TlYF6 in P21/m was studied in r²SCAN, where its formation enthalpy equals -3.24 eV atom⁻¹.
Within r2SCAN+rVV10, CaNi2AlO6 in Ama2 (remark: the magnetic order is undecided) is found to have a maximum magnetic moment on an individual atom of 0.80 Bohr magnetons, a μ_0M_s of 0.00 T and an E(lowest non-FM order) − E(FM) of -1 meV per magnetic atom.
Within rev-vdW-DF2, PtTe2Br6 in P-1 is found to have a crystallographic density Dx of 5.22 g cm⁻³ and an energy relative to competing phases of 62 meV atom⁻¹.
KAlTe2 in C2/c was studied in r2SCAN+rVV10, where its atomic volume equals 35.7 Å^3/atom.
Within GGA-PBE, TaW2B3 in Cmcm (non-spin-polarized) is found to have a compression modulus of 323 GPa.
Within r²SCAN, ordered In0.75Ga0.25S in R3m (remark: the crystal is unstable) is found to have a reaction energy for loss of solid sulfur of 1.37 eV per S atom.
TiVN2 in R-3m was studied in GGA-PBE, where its magnetic moment equals 0.00 μB/atom.
Within GGA-PBE, LaB3O6 in P21 is found to have a calculated energy gap of 4.74 eV.
Within PBE+U, Pb2FeO3Cl in P2/m is found to have a formation enthalpy of -1.45 eV atom⁻¹.
CaBe2O3 in Cmc21 was studied in a learned potential, harmonic, on a structure that the potential relaxed and DFT didn't, where its minimum optical mode frequency at Γ from a machine-learning force field (MLFF, imaginary modes negative) equals 160 cm⁻¹, its ω_max(Γ) (MLIP, no LO-TO splitting) equals 893 cm⁻¹, its lowest vibrational wavenumber among modes that double the unit cell (machine-learned force field, negative when imaginary) equals -68 cm⁻¹, its most negative phonon frequency (MLIP, 0 if no imaginary modes) equals -68 cm⁻¹ and its highest phonon frequency from a machine-learned interatomic potential equals 1011 cm⁻¹.
Within r²SCAN, NaTlO in P63mc is found to have an atomic volume of 20.2 Å^3/atom.
Within r2SCAN+U+rVV10, Cs3V2Br9 in P-3m1 is found to have a calculated energy gap of 1.28 eV.